When an O atom (bonded to 3 In; 3.09 Å from the defect) at an O vacancy holding two H (charge +2; as one H on metal and a hydroxyl; the missing O was bonded to 3 In and 1 Zn; nearest metals Zn at 1.9 Å, In at 2.1 Å, In at 2.2 Å, In at 2.4 Å and In at 3.6 Å) in amorphous In-Ga-Zn-O (In:Ga:Zn = 4:1:1) is calculated with HSE06 on r2SCAN geometries (remark: such values missed their lab check; a learned potential made the glass), the nuclear quadrupole coupling constant C_Q of ¹⁷O is 5.23 MHz.

When an O atom (bonded to 1 Ga and 2 Zn; to 1 Ga and 3 Zn without the defect; 3.49 Å from the defect) at interstitial H (charge -1; as a hydroxyl; nearest metals Ga at 2.2 Å, Zn at 2.4 Å, In at 2.7 Å, Ga at 2.8 Å and Zn at 2.9 Å) in amorphous InGaZnO4 of low density (5.53 g/cm³) is calculated with LAK on r2SCAN geometries (remark: such values missed their lab check; a learned potential made the glass; metals trap two of the electrons, and in HSE06 such forms are almost never as stable as charge +1; includes a lasting rearrangement of the glass; the sign means little, as η is near 1), the nuclear quadrupole coupling constant C_Q of ¹⁷O is 4.14 MHz.

When an O atom (bonded to 3 In and 1 Zn; 3.07 Å from the defect) at an O vacancy holding one H (charge +1; as H on metal; the missing O was bonded to 1 In and 2 Zn; nearest metals Zn at 1.8 Å, Zn at 1.9 Å, In at 2.8 Å, Zn at 2.8 Å and Zn at 3.3 Å) in amorphous In-Ga-Zn-O (In:Ga:Zn = 1:1:2) is calculated with LAK on r2SCAN geometries (remark: such values missed their lab check; a learned potential made the glass; the sign means little, as η is near 1), the nuclear quadrupole coupling constant C_Q of ¹⁷O is -2.05 MHz.

When an O atom (neighbours Ga at 1.92 Å (which has 4 O), In at 2.12 Å (5 O), In at 2.15 Å (5 O); 2.53 Å from the defect) at an O vacancy (charge 0; the missing O was bonded to 3 Ga; nearest metals Ga at 1.5 Å, Ga at 1.7 Å, Ga at 2.5 Å, In at 3.0 Å and Ga at 3.3 Å) in non-crystalline In-Ga oxide of metal composition In:Ga = 1:1 is calculated with HSE06 on r2SCAN geometries (remark: such values missed their lab check; a learned potential made the glass; the sign means little, as η is near 1), the nuclear quadrupole coupling constant C_Q of ¹⁷O is 4.05 MHz and the electric field gradient asymmetry parameter is 0.90.

When an O atom (bonded to 1 In, 1 Ga and 2 Zn; 3.76 Å from the defect) at interstitial H (charge +1; as a hydroxyl; nearest metals Zn at 2.3 Å, Zn at 2.3 Å, In at 2.6 Å, In at 2.9 Å and In at 3.0 Å) in amorphous In-Ga-Zn-O (In:Ga:Zn = 3:1:2) is calculated with LAK on r2SCAN geometries (remark: such values missed their lab check; a learned potential made the glass), the nuclear quadrupole coupling constant C_Q of ¹⁷O is 3.46 MHz.

When an O atom (neighbours Ga at 1.81 Å (which has 4 O), Ga at 1.82 Å (4 O); 3.42 Å from the defect) at an O vacancy holding one H (charge -1; as H on metal; the missing O was bonded to 1 In, 1 Ga and 1 Zn; nearest metals Zn at 1.5 Å, Ga at 1.6 Å, In at 2.4 Å, Ga at 3.1 Å and Zn at 3.3 Å) in amorphous In-Ga-Zn-O (In:Ga:Zn = 1:3:2) is calculated with r2SCAN (remark: such values missed their lab check; a learned potential made the glass; the structure isn't a minimum in HSE06; metals trap two of the electrons, and in HSE06 such forms are almost never as stable as charge +1), the nuclear quadrupole coupling constant C_Q of ¹⁷O is 4.86 MHz and the electric field gradient asymmetry parameter is 0.82.

We ran HSE06 on r2SCAN geometries on an O atom (bonded to 2 In and 2 Zn; 3.80 Å from the defect) at an O vacancy holding two H (charge +2; as one H on metal and a hydroxyl; the missing O was bonded to 2 In and 2 Zn; nearest metals Zn at 1.9 Å, In at 2.2 Å, In at 2.2 Å, Zn at 2.6 Å and Zn at 3.5 Å) in amorphous In-Ga-Zn-O (In:Ga:Zn = 2:1:1) (remark: such values missed their lab check; a learned potential made the glass) and found that its nuclear quadrupole coupling constant C_Q of ¹⁷O is 3.01 MHz.

We ran LAK on r2SCAN geometries on an O atom (of a hydroxyl; neighbours Zn at 1.96 Å (which has 4 O), In at 2.13 Å (6 O); H at 0.966 Å; 0.97 Å from the defect) at interstitial H (charge -1; as a hydroxyl; nearest metals Zn at 2.4 Å, In at 2.5 Å, Zn at 2.6 Å, In at 2.6 Å and Zn at 2.8 Å) in non-crystalline In-Zn oxide of metal composition In:Zn = 1:3 (remark: such values missed their lab check; a learned potential made the glass; metals trap two of the electrons, and in HSE06 such forms are almost never as stable as charge +1; includes a lasting rearrangement of the glass) and found that its nuclear quadrupole coupling constant C_Q of ¹⁷O is -6.72 MHz and its electric field gradient asymmetry parameter is 0.69.

We ran r2SCAN with semicore states on an O atom (bonded to 1 In, 1 Ga and 2 Zn at 1.90 to 2.11 Å) in amorphous In-Ga-Zn-O (In:Ga:Zn = 2:1:2) (pristine structure from quench run 1) (remark: such values missed their lab check; a learned potential made the glass) and found that its nuclear quadrupole coupling constant C_Q of ¹⁷O is 1.41 MHz.

We ran r2SCAN on an O atom (bonded to 2 In and 2 Zn; 3.37 Å from the defect) at an O vacancy (charge 0; the missing O was bonded to 1 In and 3 Zn; nearest metals Zn at 1.5 Å, Zn at 1.7 Å, In at 1.9 Å, Zn at 2.5 Å and Zn at 3.6 Å) in amorphous In-Ga-Zn-O (In:Ga:Zn = 1:1:4) (remark: such values missed their lab check; a learned potential made the glass) and found that its nuclear quadrupole coupling constant C_Q of ¹⁷O is 1.81 MHz and its electric field gradient asymmetry parameter is 0.85.

When an O atom (bonded to 3 Ga; 2.74 Å from the defect) at an O vacancy holding one H (charge +1; as H on metal; the missing O was bonded to 3 Ga; nearest metals Ga at 1.7 Å, Ga at 1.8 Å, Ga at 2.4 Å, Ga at 3.0 Å and Ga at 3.1 Å) in am-Ga₂O₃ is calculated with r2SCAN (remark: such values missed their lab check; a learned potential made the glass; includes a lasting rearrangement of the glass), the nuclear quadrupole coupling constant C_Q of ¹⁷O is 5.87 MHz and the electric field gradient asymmetry parameter is 0.70.

When an O atom (bonded to 1 Ga and 3 Zn; 3.42 Å from the defect) at interstitial H (charge -1; as a hydroxyl; nearest metals In at 2.6 Å, In at 2.7 Å, In at 2.7 Å, Zn at 2.8 Å and Ga at 2.9 Å) in amorphous In-Ga-Zn oxide (In:Ga:Zn = 5:1:6) is calculated with r2SCAN (remark: such values missed their lab check; a learned potential made the glass; metals trap two of the electrons, and in HSE06 such forms are almost never as stable as charge +1; includes a lasting rearrangement of the glass), the nuclear quadrupole coupling constant C_Q of ¹⁷O is 4.74 MHz and the electric field gradient asymmetry parameter is 0.84.